DFT results

Q: What does MACE-MPA-0 (machine-learned potential) give for substitutional Zn on the Si site in cubic magnesium orthosilicate (Fd-3m, #227) (1 in 8)?
A: The substitution energy E_sub is 6.49 eV.

Task: estimate the r²SCAN result for substitutional Ca on the Y site in tetragonal YGaAl6N8 (P-42m, #111) (1 in 4).
Answer: substitution energy E_sub 2.97 eV

Q: What does r²SCAN give for substitutional Mo on the Ti site in rhombohedral barium titanate (R3m, #160) (1 in 7)?
A: The substitution energy E_sub is 4.24 eV.

Q: What does LDA give for substitutional Pb on the In site (next to 4 N) in trigonal In3AlN3P (P3m1, #156) (1 in 12) (remark: doubtful: it includes the strain energy of another functional's geometry)?
A: The substitution energy E_sub is 2.22 eV.

Task: estimate the r²SCAN result for V substituting for Nb (8-fold site) in Nb4Mo3Cr (P4/mmm) (1 in 16).
Answer: substitution energy E_sub 0.18 eV

Task: estimate the MACE-MPA-0 (machine-learned potential) result for Zr substituting for Ta in Ta3W5 (Im-3m) (1 in 12).
Answer: substitution energy E_sub 0.85 eV

Q: What does HSE06 give for P substituting for N (site 3 of 6) in ZrTiN2 (P4mm) (1 in 24) (remark: doubtful: it includes the strain energy of another functional's geometry)?
A: The substitution energy E_sub is 4.33 eV.

Q: What does HSE06+D3(BJ) give for substitutional I on the Te site in rhombohedral Sb2Se2Te (R-3m, #166) (1 in 7) (remark: doubtful: it includes the strain energy of another functional's geometry)?
A: The substitution energy E_sub is 0.13 eV.

Q: What does GGA-PBEsol give for substitutional Bi on the Sn site (site 5 of 5) in monoclinic ordered Si0.5Sn0.5 (Cm, #8) (1 in 15) (remark: doubtful)?
A: The substitution energy E_sub is 0.92 eV.

Task: estimate the SCAN+rVV10 result for substitutional Bi on the Sn site (site 3 of 3) in hexagonal ScFe6Sn6 (P6/mmm, #191) (1 in 18) (remark: doubtful: it includes the strain energy of another functional's geometry).
Answer: substitution energy E_sub 0.74 eV

Task: estimate the GGA-PBEsol result for Zr substituting for Ta in TaWMo4Al2 (R-3m) (1 in 4).
Answer: substitution energy E_sub 0.45 eV

Q: What does HSE06 give for substitutional Ga on the In site in beta-W-type Nb3In (1 in 8)?
A: The substitution energy E_sub is -0.83 eV.

Q: What does r²SCAN give for Mg substituting for Zn in WZn6 (Fm-3m) (1 in 24)?
A: The substitution energy E_sub is 0.30 eV.

Task: estimate the r²SCAN result for substitutional Co on the Rh site in rhombohedral LaRhSn2 (R-3m, #166) (1 in 8).
Answer: substitution energy E_sub 1.57 eV

Task: estimate the GGA-PBEsol result for Ta substituting for Sc (8-fold site) in Sc5Si3 (P63/mcm) (1 in 30).
Answer: substitution energy E_sub 0.58 eV

Task: estimate the r²SCAN result for substitutional Ag on the Mg site in orthorhombic MgZnSiO4 (Pmc21, #26) (1 in 4).
Answer: substitution energy E_sub 6.90 eV